Computed values

At the DFT (PBEsol) level, monoclinic TaRb3CO8 (Cm, No. 8) shows a cell volume per atom of 17.2 Å³/atom.
At the HSE06+D3 level, trigonal Zr2HfSe6 (P-31m, No. 162) (P-31m order with 67% unlike pairs) shows a cell volume per atom of 25.8 Å³/atom.